Crystal & Space group & System & lab value & Method & Remark & Result \\
\hline
15R-SiC & R3m & uniaxial [1-100] strain of -0.8% & unstrained SiC (phase not stated): hole mass = 1 m_e (mean value) & DFT-LDA & - & harmonic mean of the directional hole effective masses 0.762 mₑ \\
trigonal indium tin gallium fluoride (InSnGaF6) & P3 & - & - & r2SCAN+rVV10 & - & harmonic mean of the directional hole effective masses 3.294 mₑ \\
tetragonal CdAuAgSiS4 & I-4 & - & - & AM05 & - & harmonic mean of the directional hole effective masses 0.804 mₑ \\
trigonal SrSbAsO6 & P-31m & - & - & DFT (PBEsol) & doubtful: two programs disagree under PBEsol & harmonic mean of the directional hole effective masses 3.990 mₑ \\
triclinic Mg2SiGeO6 & P1 & uniaxial [001] strain of -1.5% & - & r2SCAN meta-GGA & doubtful & harmonic mean of the directional hole effective masses 1.670 mₑ \\
PtO2 & - & sheet, on the lattice of SnO2 & - & optB88-vdW & - & harmonic mean of the directional hole effective masses 3.183 mₑ \\
monoclinic C16H6S6 & C2/c & external pressure of 2 GPa & - & r2SCAN+D3(BJ) & - & harmonic mean of the directional hole effective masses 1.018 mₑ \\
tetragonal lithium gallium sulfide (LiGaS2) & I-42d & - & - & DFT (PBEsol) & - & harmonic mean of the directional hole effective masses 0.583 mₑ; Hill shear modulus 21.49 GPa; Young's modulus (Voigt–Reuss–Hill average) 55.98 GPa; c11 66.70 GPa; c12 30.83 GPa \\
TaNbI6Br2 & C2 & +1.5% uniaxial strain along [010], other dimensions held & - & SG4 & doubtful & harmonic mean of the directional hole effective masses 0.887 mₑ \\
hexagonal TiSiC2 & P6_3mc & same cell size and shape as HfSiC2 & - & DFT-LDA & doubtful & harmonic mean of the directional hole effective masses 1.696 mₑ \\
orthorhombic CdSrGeSe4 & Ama2 & - & - & HLE17 & - & harmonic mean of the directional hole effective masses 0.906 mₑ \\
tetragonal YOBr & P4/nmm & - & - & vdW-DF2 & - & harmonic mean of the directional hole effective masses 1.038 mₑ \\
tetragonal lithium silver tantalum selenide (LiAg2TaSe4) & I-4 & uniaxial [100] strain of -1.5% & - & DFT (PBEsol) & doubtful & harmonic mean of the directional hole effective masses 0.797 mₑ \\
tetragonal magnesium silver aluminum telluride (Mg2AgAlTe4) & I-42m & biaxially strained by -1% in the (100) plane & - & r2SCAN meta-GGA & - & harmonic mean of the directional hole effective masses 0.485 mₑ; E_strain 0.910 meV/atom; average of the two in-plane principal stresses (tension taken as positive) -0.453 GPa \\
rhombohedral magnesium aluminum hafnium oxide (MgAl2HfO6) & R3 & - & - & r2SCAN meta-GGA & doubtful & harmonic mean of the directional hole effective masses 1.141 mₑ \\
hexagonal cesium rubidium lanthanum oxide (CsRbLa2O4) & P-6m2 & - & - & r2SCAN meta-GGA & - & harmonic mean of the directional hole effective masses 1.631 mₑ; optical transition energy (median) 8.951 eV \\
Al3As2Sb & P31m & - & - & DFT (PBEsol) & - & harmonic mean of the directional hole effective masses 0.248 mₑ \\
monoclinic lead cadmium zinc selenide (Pb2CdZnSe4) & Pm & - & - & rMS-RPBEl & - & harmonic mean of the directional hole effective masses 0.636 mₑ \\
cubic tin arsenide (Sn3As4) & P-43m & - & - & PBEsol+D3 & - & harmonic mean of the directional hole effective masses 0.337 mₑ \\
triclinic C30H36Br2N2O4 & P-1 & external pressure of 1.5 GPa & - & rVV10 & doubtful: the cell isn't fully relaxed & harmonic mean of the directional hole effective masses 2.032 mₑ \\
hexagonal lithium tantalum oxide (LiTaO2) & P6_3/mmc & - & - & DFT (PBEsol) & - & harmonic mean of the directional hole effective masses 0.644 mₑ; Hill shear modulus 115.3 GPa; Young's modulus (Voigt–Reuss–Hill average) 282.9 GPa; c11 480.6 GPa; c12 119.3 GPa \\
ilmenite-type ZnGeO3 & R-3 & +1.5% shear strain between [0001] and [1-100] & - & DFT (PBEsol) & doubtful & harmonic mean of the directional hole effective masses 2.071 mₑ \\
tetragonal strontium copper oxide (SrCu2O2) & I4_1/amd & biaxially strained by -1% in the (100) plane & - & DFT (PBEsol) & - & harmonic mean of the directional hole effective masses 0.682 mₑ; E_strain 1.818 meV/atom; average of the two in-plane principal stresses (tension taken as positive) -1.906 GPa \\
SrAg2GeS4 & Pmn21 & +3% biaxial strain in the (100) plane & - & DFT (PBEsol) & - & harmonic mean of the directional hole effective masses 1.257 mₑ; E_strain 3.546 meV/atom; average of the two in-plane principal stresses (tension taken as positive) 0.843 GPa \\